First-principles data

ZnSiO$_{3}$ (Pnma, #62) by DFT (PBEsol) → hole mass (harmonic mean over directions) 1.977 m_e, shear modulus (Hill average) 147.0 GPa, Young's modulus (Hill average) 371.6 GPa, median energy of the optical transitions 11.39 eV, Poisson's ratio (Hill average) 0.264
Sr$_{2}$As$_{2}$O$_{2}$Se$_{3}$ (C2/m, #12) by B1WC → computed smallest direct gap 1.731 eV
Pb$_{2}$ZrTiO$_{6}$ (Fm$\bar{3}$m, #225) by DFT (PBEsol) → formation energy -2.47 eV per atom
Cs2PtBr6 (Fm-3m), on the lattice of Cs2NpBr6 by DFT (PBEsol) → bulk modulus 5 GPa
BaCoZnAl (R3m, #160) by CHGNet 0.3.0 (machine-learned potential) → volume 23.2 Å³ per atom
C$_{8}$O$_{4}$Te$_{2}$ (Pca2$_{1}$, #29) by r²SCAN+D3(BJ) → formation energy 0.02 eV per atom
MgPtGa (P6$_{3}$/mmc, #194) by WC (remark: doubtful: it includes the strain energy of another functional's geometry) → formation energy -0.71 eV per atom
MoNbAs$_{3}$ (C2/m, #12), under biaxial strain of -0.8% in the (100) plane by PET-OMAD-S (machine-learned potential) → energy relative to the unstrained cell 1.331 meV/atom, mean in-plane stress, positive in tension -1.642 GPa
WTa2S4Se2 (P3m1) by r²SCAN+D3(BJ) → volume 20.4 Å³ per atom
Pd2Co3Pt2Ni (I-4m2), -0.75% biaxial strain in the (100) plane by EAM (force field) → volume 12.8 Å³ per atom
Li$_{4}$Nb$_{4}$SO$_{7}$ (Cm, #8), under biaxial strain of +2.25% in the (001) plane, other dimensions fixed by r2SCAN meta-GGA → mean distance to the nearest neighbour 2.116 Å, shortest distance from Nb to its first shell of neighbours 2.104 Å, longest distance from Nb to its first shell of neighbours 2.451 Å
Ti$_{3}$Pt (Pm$\bar{3}$n, #223) by DFT (PBEsol) → bulk modulus 172 GPa
TiSSe, freestanding sheet, +4% in-plane uniaxial strain perpendicular to the shortest lattice vector by DFT-LDA → computed band gap 0.00 eV
GdCdGa (P6$_{3}$/mmc, #194) by SevenNet-l3i5 (machine-learned potential) → bulk modulus 62 GPa
Pu3Al (P4mm), +3.6% biaxial strain in the (001) plane, other dimensions held by DFT (PBEsol) → net magnetic moment 0.00 μB per atom
C$_{16}$H$_{22}$S$_{8}$ (P$\bar{1}$, #2) by rVV10 → density 1.454 g/cm³, mean distance to the nearest neighbour 1.248 Å, lattice constant a 7.369 Å, lattice constant b 8.317 Å, lattice constant c 9.683 Å, mean distance from the S site to its first shell of neighbours 1.742 Å
MgPb$_{2}$Zn$_{3}$Te$_{6}$ (P3m1, #156) by DFT (PBEsol) → volume 33.8 Å³ per atom
C$_{8}$H$_{4}$Sb$_{2}$ (P2$_{1}$/c, #14) by HSE06+D3 → volume 17.5 Å³ per atom
NbMo$_{3}$S$_{8}$ (Imm2, #44) by GFN1-xTB (tight binding) → computed band gap 0.00 eV
Sr2SnS3 (C2/c) by MACE-MPA-0 (machine-learned potential) → bulk modulus 43 GPa
CaGaSn$_{4}$ (Immm, #71) by PET-OMat-S (machine-learned potential) → formation energy -0.24 eV per atom
CaYSe$_{2}$ (R$\bar{3}$m, #166) by AM05 → computed band gap 0.00 eV
SbAs$_{5}$S$_{3}$Se$_{6}$ (Cm, #8), under uniaxial strain of -3% in the [100] direction by PET-OMAD-S+D3(BJ) (machine-learned potential) → energy relative to the unstrained cell 3.834 meV/atom, uniaxial stress, positive in tension -1.898 GPa
Ba$_{4}$Pd (Pm$\bar{3}$m, #221) by MACE-MPA-0 (machine-learned potential) → longitudinal speed of sound in a polycrystal 2.461 km/s, transverse speed of sound in a polycrystal 1.308 km/s, elastic Debye temperature 115.1 K